Formula & Functional & Remark & d(Si–I) at the transition state for the bond being cleaved [Å] & Imaginary frequency of the transition state (magnitude, rigid slab) [1/cm] & Q_ads^TS (Bader, net) [e] & ΔZPE‡ (forward) [eV] \\
\hline
surface reaction SiHI3_ads → SiHI2_ads + I_ads on NiSi(111), Ni/Si termination & rev-vdW-DF2 & the saddle is mainly another motion than the bond's breaking; further bonds break past the saddle & 2.60 & 87 & -0.10 & -0.01 \\
surface reaction SiHI(a) → SiH(a) + I(a) on the Si termination of hexagonal MoSi2(10-11) & rev-vdW-DF2 & - & 3.19 & 90 & -0.21 & -0.02 \\
loss of one I atom from adsorbed SiI2OCH3 to the surface, forming SiIOCH3* and I*, on Si-terminated NbSi2(10-12) & rev-vdW-DF2 & - & 2.90 & 13 & -0.68 & -0.01 \\
SiH2I(a) → SiH2(a) + I(a) step on the C49-TiSi2(021) slab terminated by Si (bulk cell with a < c < b) & rev-vdW-DF2 & - & 3.10 & 123 & -0.71 & -0.05 \\